Simulation summary

*CH<sub>3</sub>C(C)OH → *CH<sub>3</sub>C(C)O + *H over Rh(111) by rev-vdW-DF2 (remark: not checked against measurements) → reaction energy (each species adsorbed separately) 0.07 eV
dissociation step *Rh(C<sub>2</sub>H<sub>4</sub>)<sub>2</sub> → *Rh(C<sub>2</sub>H<sub>4</sub>) + *C<sub>2</sub>H<sub>4</sub> on the (110) facet of RhAl terminated by both Al and Rh by RPBE//rev-vdW-DF2 (remark: this method puts whole depositions too far uphill) → reaction energy (each species adsorbed separately) -0.02 eV
reaction MoO(acac)2* → MoO(acac)* + acac* on Mo(110), acac: acetylacetonate by RPBE//rev-vdW-DF2 (remark: this method puts whole depositions too far uphill) → reaction energy (each species adsorbed separately) -1.17 eV
AlCl2I(ads) → AlClI(ads) + Cl(ads) on NiAl(110) with mixed Al/Ni termination by r²SCAN+rVV10//rev-vdW-DF2 (remark: this method puts whole depositions too far uphill; a pose with a barely broken bond is lower) → reaction energy (each species adsorbed separately) 0.18 eV
RuCl2(CO)(ads) → RuCl(CO)(ads) + Cl(ads) on the Ru(0001) surface by rev-vdW-DF2 (remark: this method puts whole depositions too far uphill) → reaction energy (each species adsorbed separately) -0.78 eV
amorphous SiO<sub>2</sub> surface with an OH density of 4.1 nm⁻², reaction [CHO2]* + Ru(EtCp)2 → EtCp* + [CHO2]Ru(EtCp) (Ru(EtCp)2 = bis(ethylcyclopentadienyl)ruthenium) at a full inhibitor layer of HCOOH (bound by HCOOH + OH* → CHO2* + H2O; 4.1 per nm²), less one molecule per cell,, 1.45 nm² supercell by r²SCAN+rVV10 (remark: not checked against measurements; one patch of a glass that a learned potential made; the separated products may be too high; the slab has a lower form) → reaction energy (from the separated reactants to the separated products) 2.56 eV
amorphous Si<sub>2</sub>N<sub>2</sub>O surface terminated with 1.7 NH<sub>2</sub>, 3.4 OH and 3.4 NH groups per nm², reaction N-H* + SiH3Cl → N-SiH3* + HCl, 1.18 nm² supercell by r²SCAN+rVV10 (remark: not checked against measurements; its edge-sharing tetrahedra may be unusually reactive; one patch of a glass that a learned potential made; the adsorbed by-product has given its proton to another atom; the slab has a lower form) → reaction energy (from the separated reactants to the adsorbed products) -0.54 eV, desorption energy of the gaseous product 0.94 eV
dissociation of adsorbed cyclo[CCHCHCHCHCH] into cyclo[CCCHCHCHCH]* and H* on Ir(111) by r²SCAN+rVV10//rev-vdW-DF2 (remark: not checked against measurements) → reaction energy (each species adsorbed separately) 0.37 eV
amorphous Al<sub>2</sub>O<sub>3</sub> surface with an OH density of 7.2 nm⁻², reaction O-H* + WCl5 → O-WCl4* + HCl at a full inhibitor layer of bis(dimethylamino)dimethylsilane (bound by SiMe2(NMe2)2 + H* → SiC4H12N* + C2H7N; 1.8 per nm²), 1.11 nm² supercell by HSE06-D3(BJ)//r²SCAN+rVV10 (remark: not checked against measurements; one patch of a glass that a learned potential made; the slab has a lower form) → reaction energy (from the separated reactants to the adsorbed products) -1.38 eV, reaction energy (from the separated reactants to the separated products) -1.42 eV
amorphous HfO<sub>2</sub> surface with an OH density of 6.7 nm⁻², reaction O-H* + MoO2Cl2 → O-MoO2Cl* + HCl at a full inhibitor layer of (dimethylamino)trimethylsilane (bound by SiMe3(NMe2) + H* → SiC3H9* + C2H7N; 2.5 per nm²), 1.19 nm² supercell by optB88-vdW//r²SCAN+rVV10 (remark: not checked against measurements; one patch of a glass that a learned potential made) → reaction energy (from the separated reactants to the separated products) -0.36 eV
*WO<sub>2</sub>Br → *WOBr + *O over W(110) by r²SCAN+rVV10//rev-vdW-DF2 (remark: this method puts whole depositions too far uphill) → reaction energy (each species adsorbed separately) -1.00 eV
reaction CNH* → NH* + C* on N-terminated ε-TaN(10-11) by r²SCAN+rVV10//rev-vdW-DF2 (remark: not checked against measurements) → reaction energy (each species adsorbed separately) -0.50 eV
TiN (100), bare, reaction SiMe3Cl → SiC3H9* + Cl* (SiMe3Cl = chlorotrimethylsilane), 1.16 nm² supercell by r²SCAN+rVV10 (remark: not checked against measurements) → reaction energy (from the separated reactants to the adsorbed products, with the surface annealed) -1.43 eV
NH<sub>2</sub>/NH-terminated β-Si<sub>3</sub>N<sub>4</sub>(0001) (6.0 NH<sub>2</sub> nm⁻², 6.0 NH nm⁻²), reaction N-H* + N-HfCl3* → (N)2HfCl2* + HCl (later ligand exchange; following N-H* + HfCl4 → N-HfCl3* + HCl; the grafted Hf is bonded to one N and three NH2 of the surface), 1.50 nm² surface cell by ωB97M-V//r²SCAN+rVV10 (remark: not checked against measurements) → reaction energy (to the separated products) 1.56 eV, reaction energy (to the adsorbed products, before desorption) 1.19 eV, desorption energy of the gaseous product 0.37 eV
the reaction SiH2Cl2* → SiH2Cl* + Cl* on Co/Si-terminated CoSi(100) by r²SCAN+rVV10//rev-vdW-DF2 (remark: not checked against measurements; the slab's lower magnetic state isn't used) → reaction energy (each species adsorbed separately) -0.28 eV